{"formula": "SiH₂OH(a) → SiH₂(a) + OH(a) on the molybdenum (110) surface", "xc": "optB88-vdW//rev-vdW-DF2", "remark": "the same calculation in rev-vdW-DF2 missed its lab check", "activation barrier from the adsorbed reactant [eV]": 0.43}
{"formula": "SiClN(C(CH₃)(NCH₃))(CH₃)* + Cl* formation from SiCl₂N(C(CH₃)(NCH₃))(CH₃)* on (100)-oriented, nickel-terminated δ-Ni₂Si (axes chosen so that b < a < c)", "xc": "optB88-vdW//rev-vdW-DF2", "remark": "not checked against measurements", "reaction energy (each species adsorbed separately) [eV]": -0.18}